1. rhombohedral Nb2TiC2 (01-15) (R-3m): r²SCAN r²SCAN adsorption energy E_ads of molecularly adsorbed H2O -0.79 eV
2. IrGe2 (Fm-3m), (111) surface: r²SCAN r²SCAN adsorption energy E_ads of molecularly adsorbed H2O -0.16 eV
3. orthorhombic TiZr2N (103) (Immm): r²SCAN r²SCAN adsorption energy E_ads of molecularly adsorbed H2O -0.77 eV
4. orthorhombic Zr2HfN (001) (Cmc21): r²SCAN r²SCAN adsorption energy E_ads of molecularly adsorbed H2O -0.92 eV
5. monoclinic Bi3SbTe2 (110) (C2/c): r²SCAN r²SCAN adsorption energy E_ads of molecularly adsorbed H2O -0.28 eV
6. full-Heusler GaMnCo2 (001): r²SCAN r²SCAN adsorption energy E_ads of molecularly adsorbed H2O -0.54 eV
7. rhombohedral ZrLuN2 (10-14) (R-3m): r²SCAN r²SCAN adsorption energy E_ads of molecularly adsorbed H2O -0.72 eV
8. orthorhombic Zr3GeSi (131) (Cmmm): r²SCAN r²SCAN adsorption energy E_ads of molecularly adsorbed H2O -1.32 eV
9. L12 SnPd3 (211): r²SCAN r²SCAN adsorption energy E_ads of molecularly adsorbed H2O -0.47 eV
10. TlTi3N2 (P63/mmc), (10-10) surface: r²SCAN r²SCAN adsorption energy E_ads of molecularly adsorbed H2O -0.82 eV
11. hexagonal SnHfCu2 (11-20) (P63/mmc): r²SCAN r²SCAN adsorption energy E_ads of molecularly adsorbed H2O -1.30 eV
12. hexagonal Bi3OSe3 (0001) (P63/m): r²SCAN r²SCAN adsorption energy E_ads of molecularly adsorbed H2O -0.23 eV
13. orthorhombic Pd3B (001) (Pnma): r²SCAN r²SCAN adsorption energy E_ads of molecularly adsorbed H2O -0.50 eV
14. Ti5GaSb2 (I4/mcm), (101) surface: r²SCAN r²SCAN adsorption energy E_ads of molecularly adsorbed H2O -1.22 eV
15. tetragonal Ta4GeB (102) (P4/mcc): r²SCAN r²SCAN adsorption energy E_ads of molecularly adsorbed H2O -1.23 eV
16. tetragonal MoNb2 (110) (I4/mmm): r²SCAN r²SCAN adsorption energy E_ads of molecularly adsorbed H2O -0.69 eV
17. orthorhombic InPtCa (010) (Pnma): r²SCAN r²SCAN adsorption energy E_ads of molecularly adsorbed H2O -0.96 eV
18. perovskite LuGaO3 (Pnma), (121) surface: r²SCAN r²SCAN adsorption energy E_ads of molecularly adsorbed H2O -1.11 eV
19. β1-InMg3 (0001): r²SCAN r²SCAN adsorption energy E_ads of molecularly adsorbed H2O -0.49 eV
20. L12 Pt3In (Pm-3m), (111) surface: r²SCAN r²SCAN adsorption energy E_ads of molecularly adsorbed H2O -0.35 eV
21. BaCoSi2 (Cmcm), (010) surface: r²SCAN r²SCAN adsorption energy E_ads of molecularly adsorbed H2O -0.72 eV
22. cubic Ni7Si (111) (Fm-3m): r²SCAN r²SCAN adsorption energy E_ads of molecularly adsorbed H2O -0.40 eV
23. CuAl2-type Mn2B (211): r²SCAN r²SCAN adsorption energy E_ads of molecularly adsorbed H2O -0.70 eV
24. tetragonal NiFe8 (110) (I4/mmm): r²SCAN r²SCAN adsorption energy E_ads of molecularly adsorbed H2O -0.50 eV
25. C40 NbSi2 (11-21) (P6222): r²SCAN r²SCAN adsorption energy E_ads of molecularly adsorbed H2O -1.02 eV
26. Sc3Cu2Ga (P-3m1), (0001) surface: r²SCAN r²SCAN adsorption energy E_ads of molecularly adsorbed H2O -0.93 eV
27. monoclinic Ta3HfN6 (30-1) (P21/m): r²SCAN r²SCAN adsorption energy E_ads of molecularly adsorbed H2O -1.02 eV
28. tetragonal PtCo4 (121) (I4/m): r²SCAN r²SCAN adsorption energy E_ads of molecularly adsorbed H2O -0.46 eV
29. triclinic Ni13Co2 (2-10) (P-1): r²SCAN r²SCAN adsorption energy E_ads of molecularly adsorbed H2O -0.46 eV
30. orthorhombic GaNi5Fe2 (110) (Fmmm): r²SCAN r²SCAN adsorption energy E_ads of molecularly adsorbed H2O -0.56 eV
31. tetragonal MoHf5Si4 (121) (P4/m): r²SCAN r²SCAN adsorption energy E_ads of molecularly adsorbed H2O -1.39 eV
32. rhombohedral Rh3NiSr2 (01-12) (R-3m): r²SCAN r²SCAN adsorption energy E_ads of molecularly adsorbed H2O -0.94 eV